Crystal & Space group & Functional & Piezoelectric stress coefficient e_33 maximized over crystal orientation [C/m²] & Maximum longitudinal piezoelectric strain constant [pC/N] & Largest shear piezoelectric modulus d [pC/N] & Absolute value of the hydrostatic piezoelectric charge coefficient [pC/N] & Piezoelectric voltage constant g_33 maximized over crystal orientation [mV m/N] & Maximum thickness-mode electromechanical coupling coefficient k_t² [%] \\
\hline
Ca2ZrSnO6 & R3, #146 & DFT-r2SCAN & 2.00 & 13.4 & 12.4 & 6.4 & 62.0 & 9.4 \\
ZnBeGe2N4 & I-4, #82 & DFT-r2SCAN & 0.18 & 0.6 & 1.4 & 0.0 & 6.9 & 0.1 \\
Mg2CdZnO4 & I-42m, #121 & DFT-r2SCAN & 0.92 & 7.4 & 13.9 & 0.0 & 97.6 & 5.8 \\
GaSiAsSe & P3m1, #156 & r2SCAN+rVV10 and r2SCAN & 0.07 & 1.7 & 4.3 & 0.3 & 20.6 & 0.1 \\
ZnTe & P6422, #181 & r2SCAN+rVV10 and r2SCAN & 0.00 & 0.0 & 15.1 & 0.0 & 0.0 & 0.0 \\
Ba2MoO3F4 & Cc & DFT-r2SCAN & 1.67 & 21.5 & 29.9 & 3.4 & 104 & 12.2 \\
Mg2SnSiP4 & I-4, #82 & DFT-r2SCAN & 0.19 & 2.1 & 4.8 & 0.0 & 22.9 & 0.3 \\
CuGa2AsSe2 & Cmc21, #36 & DFT-r2SCAN & 0.58 & 4.8 & 7.9 & 3.3 & 30.2 & 1.6 \\
AlSe & P-6m2 & r2SCAN+rVV10 and r2SCAN & 0.10 & 1.3 & 2.7 & 0.0 & 17.0 & 0.1 \\
wurtz-stannite Cu2FeSiS4 & - & r2SCAN and HSE06 & 0.23 & 2.2 & 3.0 & 0.3 & 30.0 & 0.4 \\
Mg3HgS4 & P-43m, #215 & DFT-r2SCAN & 0.40 & 7.0 & 12.1 & 0.0 & 87.7 & 2.1 \\
cristobalite-type PON & I212121, #24 & DFT-r2SCAN & 0.25 & 2.2 & 8.0 & 0.0 & 40.5 & 0.7 \\